At the r2SCAN+rVV10 level, CsTlPo2 (I4/mcm) shows a minimum Tl–Po interatomic distance of 2.99 Å and a Cs–Cs nearest-neighbor distance of 3.87 Å. At the r2SCAN+rVV10 level, monoclinic Ba2 Pa1 S6 Tl3 (C2/m, no. 12) shows a minimum Pa–S interatomic distance of 2.64 Å, a minimum Tl–S interatomic distance of 3.08 Å and a minimum Ba–S interatomic distance of 3.11 Å. According to DFT (r2SCAN), hexagonal Mn6 Sn6 Zr1 (P6/mmm, no. 191) has a minimum Mn–Sn interatomic distance of 2.76 Å and a minimum Zr–Sn interatomic distance of 3.00 Å. According to r2SCAN+U+rVV10, trigonal Bi1 I6 Rb1 V1 (P312, no. 149) has a minimum V–I interatomic distance of 2.88 Å, a minimum Bi–I interatomic distance of 3.08 Å and a minimum Rb–I interatomic distance of 3.57 Å. According to DFT (r2SCAN), tetragonal Hf2 Mg1 Sc1 (P4mm, no. 99) has a Hf–Hf nearest-neighbor distance of 3.09 Å, a Mg–Mg nearest-neighbor distance of 3.17 Å and a Sc–Sc nearest-neighbor distance of 3.17 Å. At the DFT (r2SCAN) level, trigonal Fe31 Si12 (P321, no. 150) shows a minimum Fe–Si interatomic distance of 2.33 Å and a Fe–Fe nearest-neighbor distance of 2.45 Å. According to DFT (r2SCAN), rhombohedral Na8 O18 Si7 (R3̄m, no. 166) has a minimum Si–O interatomic distance of 1.57 Å and a minimum Na–O interatomic distance of 2.21 Å. According to r2SCAN+rVV10, monoclinic Cl8 In2 Pa1 Pb1 (P2/m, no. 10) has a minimum Pa–Cl interatomic distance of 2.60 Å, a minimum Pb–Cl interatomic distance of 2.84 Å and a minimum In–Cl interatomic distance of 2.93 Å. According to DFT (r2SCAN), tetragonal Fe1 Rh6 Ta1 (P4/mmm, no. 123) has a Rh–Rh nearest-neighbor distance of 2.68 Å, a minimum Fe–Rh interatomic distance of 2.69 Å and a minimum Ta–Rh interatomic distance of 2.71 Å. According to r2SCAN+U, cubic Fe1 K2 O6 Pu1 (Fm3̄m, no. 225) has a minimum Fe–O interatomic distance of 2.02 Å, a minimum Pu–O interatomic distance of 2.02 Å and a minimum K–O interatomic distance of 2.85 Å. According to r2SCAN+rVV10, Na3ReCl7 (Cm) has a minimum Re–Cl interatomic distance of 2.35 Å and a minimum Na–Cl interatomic distance of 2.56 Å. According to DFT (r2SCAN), hexagonal Ca1 Sn1 Zn1 (P6₃/mmc, no. 194) has a minimum Zn–Sn interatomic distance of 2.62 Å and a minimum Ca–Zn interatomic distance of 3.36 Å. At the DFT (r2SCAN) level, monoclinic Ca2 Hf1 P4 Ti1 (P2/m, no. 10) shows a minimum Ti–P interatomic distance of 2.57 Å, a minimum Hf–P interatomic distance of 2.63 Å and a minimum Ca–P interatomic distance of 2.83 Å. According to DFT (r2SCAN), monoclinic Ag5 Ga12 Zn2 (C2/m, no. 12) has a minimum Zn–Ga interatomic distance of 2.61 Å and a minimum Ag–Ga interatomic distance of 2.64 Å. At the DFT (r2SCAN) level, monoclinic Li1 O5 Ti1 V1 (C2/c, no. 15) shows a minimum V–O interatomic distance of 1.70 Å, a minimum Ti–O interatomic distance of 1.89 Å and a minimum Li–O interatomic distance of 1.93 Å. At the r2SCAN+rVV10 level, monoclinic K2 Mg1 Se4 Zn2 (C2/m, no. 12) shows a minimum Zn–Se interatomic distance of 2.39 Å, a minimum Mg–Se interatomic distance of 2.71 Å and a minimum K–Se interatomic distance of 3.34 Å. According to DFT (r2SCAN), orthorhombic Mo1 V3 W2 (Cmmm, no. 65) has a minimum V–Mo interatomic distance of 2.61 Å and a minimum V–W interatomic distance of 2.62 Å. At the r2SCAN+U+rVV10 level, rhombohedral Cl8 Co2 Cr1 Rb1 (R3̄, no. 148) shows a minimum Co–Cl interatomic distance of 2.20 Å, a minimum Cr–Cl interatomic distance of 2.36 Å and a minimum Rb–Cl interatomic distance of 3.55 Å. At the DFT (r2SCAN) level, tetragonal Mg1 Rh1 Ti1 (P4/nmm, no. 129) shows a minimum Ti–Rh interatomic distance of 2.59 Å and a minimum Mg–Rh interatomic distance of 2.76 Å. According to r2SCAN+rVV10, AgS2IO8 (C2/m) has a minimum S–O interatomic distance of 1.44 Å, a minimum I–O interatomic distance of 2.16 Å and a minimum Ag–O interatomic distance of 2.34 Å. At the DFT (r2SCAN) level, rhombohedral Ba6 Lu2 Mo3 O18 (R3̄m, no. 166) shows a minimum Mo–O interatomic distance of 1.82 Å, a minimum Lu–O interatomic distance of 2.13 Å and a minimum Ba–O interatomic distance of 2.75 Å. At the DFT (r2SCAN) level, cubic Ag1 La12 Ni6 (Im3̄, no. 204) shows a Ni–Ni nearest-neighbor distance of 2.58 Å, a minimum La–Ni interatomic distance of 2.73 Å and a minimum La–Ag interatomic distance of 3.65 Å. At the DFT (r2SCAN) level, monoclinic Eu1 O8 Rb1 S2 (C2/c, no. 15) shows a minimum S–O interatomic distance of 1.48 Å, a minimum Eu–O interatomic distance of 2.41 Å and a minimum Rb–O interatomic distance of 3.02 Å. According to r2SCAN+rVV10, rhombohedral Cl8 K3 Na3 Sc1 (R3̄m, no. 166) has a minimum Sc–Cl interatomic distance of 2.64 Å, a minimum Na–Cl interatomic distance of 2.81 Å and a minimum K–Cl interatomic distance of 3.05 Å. According to r2SCAN+rVV10, orthorhombic Br3 C2 La3 (C222₁, no. 20) has a C–C nearest-neighbor distance of 1.39 Å, a minimum La–C interatomic distance of 2.33 Å and a minimum La–Br interatomic distance of 3.06 Å. According to DFT (r2SCAN), tetragonal As1 Bi1 Ca4 O1 (I4mm, no. 107) has a minimum Ca–O interatomic distance of 2.32 Å, a minimum Ca–As interatomic distance of 2.95 Å and a minimum Ca–Bi interatomic distance of 3.23 Å. At the DFT (r2SCAN) level, MgZrCo (Cmcm) shows a minimum Mg–Co interatomic distance of 2.59 Å and a minimum Zr–Co interatomic distance of 2.64 Å. According to r2SCAN+rVV10, triclinic C₂₄H₁₆Cd₂N₁₈ (P1̄, no. 2) has a minimum C–H interatomic distance of 1.08 Å, a N–N nearest-neighbor distance of 1.16 Å, a minimum C–N interatomic distance of 1.33 Å and a minimum Cd–N interatomic distance of 2.27 Å. At the DFT (r2SCAN) level, monoclinic Cu1 In1 Mg4 (C2/c, no. 15) shows a Cu–Cu nearest-neighbor distance of 2.63 Å, a minimum Mg–Cu interatomic distance of 2.64 Å and a minimum Mg–In interatomic distance of 2.96 Å. At the DFT (r2SCAN) level, monoclinic As1 Rh2 Sn1 (P2₁/c, no. 14) shows a minimum Rh–As interatomic distance of 2.43 Å and a minimum Rh–Sn interatomic distance of 2.62 Å. At the r2SCAN+rVV10 level, cubic Ca1 I8 K6 (Fm3̄m, no. 225) shows a minimum Ca–I interatomic distance of 3.16 Å and a minimum K–I interatomic distance of 3.48 Å. According to r2SCAN+U, orthorhombic F6 Pu1 Rb1 V1 (Imma, no. 74) has a minimum V–F interatomic distance of 2.07 Å, a minimum Pu–F interatomic distance of 2.32 Å and a minimum Rb–F interatomic distance of 2.96 Å.